Q: What does SevenNet-0 (machine-learned potential) give for gallium incorporated on the manganese sublattice (GaMn) (7-fold site) in MnSe in Pmm2 (sublattice concentration 1/12) (remark: doubtful: the cells may differ in a second way, such as a distortion that only some of them made, so their differences needn't come from the stated change)?
A: The substitution energy E_sub is -0.37 eV.